1. V2Pd (space group Fmmm, No. 69): HSEsol N(E) within ~0.4 eV of E_F 1.028 states/eV per atom